First-principles data

Compound  Symmetry  System  Method  Remark  Result
amorphous InGaZnO<sub>4</sub> generated with a cooling rate of 270 K/ps  -  Zn atom (bonded to 4 O; 3.59 Å from the defect) at an O vacancy holding two H (charge +2; as one H on metal and a hydroxyl; the missing O was bonded to 2 In and 1 Ga; nearest metals Ga at 1.8 Å, In at 2.4 Å, Zn at 2.9 Å, In at 3.0 Å and In at 3.7 Å)  r2SCAN  such values missed their lab check; a learned potential made the glass  ⁶⁷Zn quadrupolar coupling constant C_Q 23.6 MHz; quadrupolar asymmetry parameter η<sub>Q</sub> 0.46
an isolated pair of neutral O and Zr atoms  -  lowest electronic state found, relative to the separate atoms  scalar-relativistic LDA  not checked against measurements  interatomic potential energy U(r) at r = 1 Å 33.69 eV; interatomic potential energy U(r) at r = 1.1 Å 15.65 eV; interatomic potential energy U(r) at r = 1.2 Å 4.798 eV; interatomic potential energy U(r) at r = 1.3 Å -1.949 eV; interatomic potential energy U(r) at r = 1.4 Å -6.090 eV; interatomic potential energy U(r) at r = 1.5 Å -8.485 eV
gaseous SiF3(OH)  -  -  PBE0-D3(BJ)  -  molecular dipole moment 2.12 D; highest occupied molecular orbital (HOMO) energy -10.75 eV; calculated H-L gap 10.05 eV; ZPE 62.2 kJ mol⁻¹; absolute entropy at 298 K (standard state) 316 J/(mol K); wavenumber of the strongest IR-active mode in the harmonic approximation 1014 1/cm
a-InGaZnO (In:Ga:Zn = 1:2:1)  -  In atom (bonded to 6 O; 3.74 Å from the defect) at an O vacancy (charge +2; the missing O was bonded to 3 Ga; nearest metals Ga at 2.0 Å, Ga at 2.1 Å, Ga at 2.2 Å, Zn at 2.7 Å and Zn at 3.1 Å)  r2SCAN  such values missed their lab check, which had only other elements; a learned potential made the glass  ¹¹⁵In quadrupolar coupling constant C_Q 179 MHz; quadrupolar asymmetry parameter η<sub>Q</sub> 0.55
a-InGaZnO (In:Ga:Zn = 1:3:6)  -  Ga atom (bonded to 4 O; 3.98 Å from the defect) at an O vacancy holding one H (charge +1; as H on metal; the missing O was bonded to 1 Ga and 3 Zn; nearest metals Zn at 1.7 Å, Zn at 1.9 Å, Zn at 2.2 Å, Ga at 2.9 Å and Zn at 2.9 Å)  LAK on r²SCAN geometries  such values missed their lab check; a learned potential made the glass  ⁷¹Ga quadrupolar coupling constant C_Q -18.0 MHz
hydrolytic cleavage of the Si-C bond in aqueous SiF<sub>3</sub>-CH<sub>3</sub> (a cluster representing a low-k OSG dielectric)  -  no further explicit waters, etchant at 1 mol/L, direct path with no adduct  DLPNO-CCSD(T)/CBS//B3LYP-D4 plus ωB97M-V/SMD solvation  this method missed its lab check  largest free energy barrier at 25 °C measured from the reactants or any preceding minimum 207.1 kJ mol⁻¹; decadic logarithm of the Eyring–Polanyi rate per bond in s⁻¹ at 25 °C in neat water -23.5
gas-phase dissociative ionization e⁻ + Ir(MeCp)(CO)2 → Ir(CO)2⁺ + MeCp + 2 e⁻  -  -  B2GP-PLYP-D3(BJ)//ωB97X-D3(BJ)  not checked against measurements; a ground state's spin is unsure  E<sub>th</sub> (thermochemical, 0 K) 12.92 eV
Y-Rh-Ga compound Y<sub>3</sub>Rh<sub>3</sub>Ga<sub>8</sub>  Immm  r2SCAN-optimized geometry with lattice parameters a < b < c  r²SCAN + Boltzmann transport with a constant mean free path  this method missed its lab check; the mean Hall coefficient's sign depends on the scattering that is assumed; the bands' parts of the mean Hall coefficient nearly cancel, so unequal scattering could change even its sign  ordinary R<sub>H</sub> (B ∥ a, B → 0, 295 K) -3.32 ×10⁻¹⁰ m³/C; ordinary Hall effect (OHE) coefficient in a weak b-axis magnetic field at 295 K (negative for electrons) 3.04 ×10⁻¹⁰ m³/C; ordinary Hall coefficient R<sub>0</sub> in the low-field limit (T = 295 K, H ∥ c, negative for electrons) 2.52 ×10⁻¹⁰ m³/C; ordinary ⟨R<sub>H</sub>⟩ (295 K, B → 0, orientation average) 0.748 ×10⁻¹⁰ m³/C